DFT results

Q: What does LAK give for ZrWN2 (P-6) (-1.5% biaxial strain in the (10-10) plane)?
A: The mean density of states in a window of roughly ±0.4 eV centred on E_F is 0.141 states/eV per atom, the total energy per atom referenced to zero strain is 10.10 meV/atom and the avg. in-plane stress (+ = tension) is -8.619 GPa.

Q: What does PBE give for Hf2ZrCN2 (C2, #5)?
A: The mean density of states in a window of roughly ±0.4 eV centred on E_F is 0.267 states/eV per atom.

Task: estimate the r²SCAN result for CuInSiO4 (I212121, #24) (at 3 gigapascals).
Answer: mean density of states in a window of roughly ±0.4 eV centred on E_F 0.346 states/eV per atom

Q: What does GFN1-xTB (tight binding) give for W2MoVS8 (Pmm2) (+1.5% biaxial strain in the (010) plane)?
A: The mean density of states in a window of roughly ±0.4 eV centred on E_F is 0.412 states/eV per atom, the total energy per atom referenced to zero strain is 4.306 meV/atom and the avg. in-plane stress (+ = tension) is 2.547 GPa.

Q: What does PBE give for ordered TiPtGe0.5Si0.5 (Pmn21, #31) (remark: doubtful: the average over energy may be far from the value at the Fermi level itself, and can even change the other way)?
A: The mean density of states in a window of roughly ±0.4 eV centred on E_F is 0.478 states/eV per atom.

Q: What does LDA give for ordered PtGe0.125Si0.875 (Cm, #8)?
A: The mean density of states in a window of roughly ±0.4 eV centred on E_F is 0.265 states/eV per atom.

Q: What does PBEsol give for Hf3NbO8 (P-4m2) (remark: doubtful: the average over energy may be far from the value at the Fermi level itself, and can even change the other way)?
A: The mean density of states in a window of roughly ±0.4 eV centred on E_F is 0.259 states/eV per atom.

Task: estimate the r²SCAN result for Cs2Sr8Si3S5 (Fmm2) (remark: doubtful).
Answer: mean density of states in a window of roughly ±0.4 eV centred on E_F 0.454 states/eV per atom

Task: estimate the TPSS result for C14 ZrMn2 (P63/mmc, #194).
Answer: mean density of states in a window of roughly ±0.4 eV centred on E_F 1.188 states/eV per atom, electron spin polarization in an energy window around E_F 15.49 % and maximum site-projected spin moment 1.241 μ_B

Task: estimate the optB88-vdW result for TiMo2ReS8 (P-6m2, #187) (strained +4.5% in shear between [11-20] and [1-100]) (remark: doubtful).
Answer: mean density of states in a window of roughly ±0.4 eV centred on E_F 0.287 states/eV per atom

Task: estimate the PBE result for MgMn4S6 (R-3, #148).
Answer: mean density of states in a window of roughly ±0.4 eV centred on E_F 0.523 states/eV per atom, electron spin polarization in an energy window around E_F -3.93 % and maximum site-projected spin moment 3.208 μ_B

Task: estimate the PBE result for HfNbO4 (Pmn21, #31) (in the HfTiO4 lattice).
Answer: mean density of states in a window of roughly ±0.4 eV centred on E_F 0.403 states/eV per atom

Task: estimate the r²SCAN result for Co9S8 (Fm-3m).
Answer: mean density of states in a window of roughly ±0.4 eV centred on E_F 0.412 states/eV per atom

Task: estimate the PBEsol result for WNbAl10 (P312, #149) (uniaxially strained by -2% along [0001]) (remark: doubtful).
Answer: mean density of states in a window of roughly ±0.4 eV centred on E_F 0.298 states/eV per atom

Task: estimate the r²SCAN+D4 result for B1 CdSe (relaxed from Pnma) (remark: doubtful).
Answer: mean density of states in a window of roughly ±0.4 eV centred on E_F 0.086 states/eV per atom

Task: estimate the PBE result for PdAu2In3 (Cmmm, #65) (-2% isotropic strain within the (100) plane) (remark: doubtful).
Answer: mean density of states in a window of roughly ±0.4 eV centred on E_F 0.373 states/eV per atom

Q: What does PBE give for Hf3O (P312, #149)?
A: The mean density of states in a window of roughly ±0.4 eV centred on E_F is 0.456 states/eV per atom.

Q: What does PBE give for VSe2 (P-3m1)?
A: The mean density of states in a window of roughly ±0.4 eV centred on E_F is 0.628 states/eV per atom and the maximum site-projected spin moment is 0.449 μ_B.

Task: estimate the GFN1-xTB (tight binding) result for NbWMo2Se8 (P3m1, #156) (at 6 gigapascals).
Answer: mean density of states in a window of roughly ±0.4 eV centred on E_F 0.291 states/eV per atom

Task: estimate the PBE result for YZr2Ni3Al3 (Imm2).
Answer: mean density of states in a window of roughly ±0.4 eV centred on E_F 0.595 states/eV per atom and total energy with respect to the Amm2-ordered phase 2.069 meV/atom

Q: What does PBE give for HfNb5N6 (Cmmm, #65)?
A: The mean density of states in a window of roughly ±0.4 eV centred on E_F is 0.451 states/eV per atom.

Task: estimate the LAK result for Cu2SnS3 (Cm, #8) (Cm configuration).
Answer: mean density of states in a window of roughly ±0.4 eV centred on E_F 0.315 states/eV per atom

Q: What does rev-vdW-DF2 give for LaCu4Al8 (I4/mmm, #139)?
A: The mean density of states in a window of roughly ±0.4 eV centred on E_F is 0.287 states/eV per atom.

Q: What does r²SCAN give for ordered Ta0.5Nb0.5P (Cm, #8)?
A: The mean density of states in a window of roughly ±0.4 eV centred on E_F is 0.477 states/eV per atom.

Task: estimate the PBE result for TaMo2N3 (P-6m2, #187) (uniaxially strained by +2% along [0001]).
Answer: mean density of states in a window of roughly ±0.4 eV centred on E_F 0.411 states/eV per atom

Q: What does PBE+D3(BJ) give for FeZnAsCl (Cm, #8) (-1.2% isotropic strain within the (001) plane) (remark: doubtful)?
A: The mean density of states in a window of roughly ±0.4 eV centred on E_F is 0.715 states/eV per atom.

Q: What does PBE+D3(BJ) give for Al2B2N3P (P3m1, #156)?
A: The mean density of states in a window of roughly ±0.4 eV centred on E_F is 0.130 states/eV per atom.

Task: estimate the LDA result for Nb4AlC3 MAX phase.
Answer: mean density of states in a window of roughly ±0.4 eV centred on E_F 0.288 states/eV per atom

Task: estimate the PBEsol result for Ni4SiGe3 (Pmn21) (+3% uniaxial strain along [001]).
Answer: mean density of states in a window of roughly ±0.4 eV centred on E_F 0.325 states/eV per atom and uniaxial stress (tension positive) 2.558 GPa

Task: estimate the r²SCAN result for HfTi3Se5O3 (Pmm2) (at 9 GPa).
Answer: mean density of states in a window of roughly ±0.4 eV centred on E_F 0.194 states/eV per atom

Task: estimate the PBE result for HfTiNbN3 (I4mm, #107).
Answer: mean density of states in a window of roughly ±0.4 eV centred on E_F 0.405 states/eV per atom

Q: What does r²SCAN+rVV10 give for TaMo3Se8 (Imm2, #44) (remark: doubtful)?
A: The mean density of states in a window of roughly ±0.4 eV centred on E_F is 0.255 states/eV per atom.